Formula & Space group & Case & Theory & Remark & Result & experimental value \\
\hline
NiAs2 & Pa-3 & on the lattice of PtAs2 & PET-OMat-S (machine-learned potential) & - & lowest zone-centre optic mode frequency (negative when imaginary) 86.85 cm⁻¹ & - \\
ordered KNaSi0.25Ge0.75As2 & C2, #5 & ε_biax = -2.4% in the (001) plane & PET-OMat-S (machine-learned potential) & - & strain energy 3.538 meV/atom; average in-plane stress (tensile positive) -0.836 GPa & - \\
Pd4GeSi3 & R3 & - & LDA & - & D(E) averaged from about 0.2 eV below to about 0.2 eV above E_F 0.281 states/eV per atom & - \\
LiInH2F2 & R3m, #160 & - & optB88-vdW & - & cell volume per atom 11 Å³ per atom & - \\
α-cristobalite-like CO2 & - & - & PBEsol & - & VRH shear modulus G 137.8 GPa; Hill-averaged Young's modulus 306.6 GPa; stiffness matrix element C11 344.4 GPa; stiffness matrix element C12 24.39 GPa; stiffness matrix element C13 61.98 GPa & CO2 (solid, Pa-3): Young's modulus = 13.12 GPa (80 K) \\
ordered Sn0.25Ge0.375Si0.375 & Cm, #8 & - & PBE & - & D(E) averaged from about 0.2 eV below to about 0.2 eV above E_F 0.037 states/eV per atom & - \\
Pt2VSe6 & P-3m1, #164 & - & r2SCAN+rVV10 & - & theoretical bandgap 0.0 eV & - \\
L12 Ga3Sc & - & - & PBEsol & without LO-TO splitting & top zone-centre optical mode 270 cm⁻¹ & - \\